* CsCuBrCl (space group Cmcm): r2SCAN+rVV10 per-atom electron population of the occupied Cs(5p) states 6.0, mean energy of the filled cesium 5p states measured from the valence band edge -8.57 eV, per-atom electron population of the occupied Cu(3d) states 9.9, mean energy of the filled copper 3d states measured from the valence band edge -0.91 eV, per-atom electron population of the occupied Br(4p) states 5.6, mean energy of the filled bromine 4p states measured from the valence band edge -3.77 eV
* CuSn(PO₄)₂ (space group P2₁/m): r2SCAN meta-GGA fractional change in magnetic moment per fractional change in volume 0.08, bulk modulus under hydrostatic loading 35.3 GPa
* C14H10ClN3S2 (space group P21): HSE06 hybrid DFT calculated VBM–CBM gap 3.84 eV
* AgMn2InS4 (space group I-42m): r2SCAN meta-GGA nearest-neighbour Mn–S distance 2.41 Å, nearest-neighbour In–S distance 2.47 Å, nearest-neighbour Ag–S distance 2.55 Å
* LaHfTaN₃ (space group P2₁/m): HSE06 hybrid DFT calculated VBM–CBM gap 0.00 eV
* CsAgSnCl₆ (space group P312): r2SCAN+rVV10 nearest-neighbour Sn–Cl distance 2.45 Å, nearest-neighbour Ag–Cl distance 2.73 Å, nearest-neighbour Cs–Cl distance 3.42 Å
* C₂₀H₂₂N₂NiO₁₀S₂ (space group P1̄): r2SCAN+rVV10 dE_g/dP -135 meV/GPa, calculated band gap volume deformation potential 2.32 eV, calculated volume deformation potential of the minimum direct band gap 2.21 eV, bulk modulus under hydrostatic loading 17.2 GPa
* YAg₃F₇ (space group Cm): r2SCAN meta-GGA (remark: elastically unstable) ρ 5.45 g/cm^3
* U(PO₄)F₂ (space group Pmmn): r2SCAN+rVV10 nearest-neighbour P–O distance 1.53 Å, nearest-neighbour U–F distance 2.02 Å
* YAgF₄ (space group P4/mmm): r2SCAN meta-GGA density of states effective mass for electrons 0.58 m_0, effective density of states for electrons at room temperature 1.1e+19 per cm³, gap to the next-higher conduction band 2.45 eV, mh 14 m_0, valence-band density-of-states effective mass 29 m_0, valence band effective density of states Nv at room temperature 4e+21 per cm³
* CsMnCl₃·2H₂O (space group Pcca): r2SCAN+U effective electron mass in the a direction 0.41 m_0, electron m* (∥ c) 0.49 m_0, electron effective mass along b 0.50 m_0
* KBi₃O₄Br₂ (space group Amm2): r2SCAN meta-GGA effective electron mass in the a direction 0.39 m_0, electron effective mass along b 0.39 m_0, electron m* (∥ c) 11 m_0
* C20H24N2O14Rb2 (space group P-1): r2SCAN+rVV10 valence-band density-of-states effective mass 2.0 m_0, valence band effective density of states Nv at room temperature 7.3e+19 per cm³, energy separation ΔE to the next valence band 0.21 eV
* CsKSeS (space group P3m1): r2SCAN+rVV10 energy separation ΔE to the next valence band 0.00 eV
* Ta₈Ir (space group I4/mmm): r2SCAN meta-GGA unscreened Drude plasma energy 5.26 eV, lowest principal unscreened plasma frequency 4.42 eV, energy of the lowest plasmon mode 22.46 eV, plasmonic FOM (−Re ε/Im ε) at 633 nm 0.24, percentage of solar radiation absorbed by an opaque slab 35 %, visible transmittance T_vis at a film thickness of 10 nm 20 %
* Sr₈In₂Al (space group Immm): r2SCAN meta-GGA CIELAB lightness 77, CIELAB a* (+ red, − green) -1, color parameter b* 5, CIELAB chroma C* 5